Simulation summary

Compound	Symmetry	System	Functional	Remark	Volumetric strain at a tensile strain of 15% [%]	Volumetric strain at a tensile strain of 17.5% [%]	Volumetric strain at a tensile strain of 20% [%]
W (tungsten)	#229	ordered Cr-for-W substitution (1 per 16 W sites), neutral W15Cr supercell, space group Pm-3m, uniaxial tension along [100], transverse stresses relaxed	r²SCAN	run without spin, though a magnetic state lies lower at the highest stress	5.0	5.3	5.2